Zr7TiN8 (P4/mmm), neutral vacancy on the Zr sublattice (V_{Zr}) (site 1 of 3), 32-atom supercell by DFT (PBEsol) → electronic density of states near the Fermi level (within about 0.4 eV) 0.343 states/eV per atom
CrNi5Cu2 (I4/mmm) by DFT (PBEsol) → electronic density of states near the Fermi level (within about 0.4 eV) 1.173 states/eV per atom, spin polarisation in the vicinity of the Fermi level 17.85 %, maximum local spin moment 1.069 Bohr magnetons
Sr5Au2Ga (Fmmm) by HISS → electronic density of states near the Fermi level (within about 0.4 eV) 0.590 states/eV per atom
Rb2LiCdF6 (Fm-3m), K substituting for Li, 1 in 4 by DFT (r2SCAN) → electronic density of states near the Fermi level (within about 0.4 eV) 0.548 states/eV per atom
Ta2N (P-31m), Br-on-N substitution (Br_{N}) (site 1 of 2), 1 out of 9 by DFT (r2SCAN) → electronic density of states near the Fermi level (within about 0.4 eV) 0.496 states/eV per atom
Ru3PtPd2Si3 (Pm), neutral vacancy on the Pt sublattice (V_{Pt}), 36-atom supercell by HISS → electronic density of states near the Fermi level (within about 0.4 eV) 0.409 states/eV per atom
Ti2AlN (P63/mmc), As-on-Al substitution (As_{Al}), 1 out of 8 by DFT (PBEsol) → electronic density of states near the Fermi level (within about 0.4 eV) 0.436 states/eV per atom
NiCu3 (C2/m), neutral vacancy on the Cu sublattice (V_{Cu}) (site 2 of 3), 32-atom supercell by DFT (PBEsol) (remark: doubtful: the average over energy may be far from the value at the Fermi level itself, and can even change the other way) → electronic density of states near the Fermi level (within about 0.4 eV) 0.607 states/eV per atom
Zr5BSn3 (P63/mcm) by WC → electronic density of states near the Fermi level (within about 0.4 eV) 0.621 states/eV per atom
Ca2Pt5P2 (P4/mmm) by DFT (PBEsol) → electronic density of states near the Fermi level (within about 0.4 eV) 0.318 states/eV per atom
Ru (R-3m) by rev-vdW-DF2 → electronic density of states near the Fermi level (within about 0.4 eV) 0.883 states/eV per atom
TiMo3S2Te6 (P3m1), Se-on-Te substitution (Se_{Te}) (site 1 of 6), 1 out of 24 by rVV10 → electronic density of states near the Fermi level (within about 0.4 eV) 0.343 states/eV per atom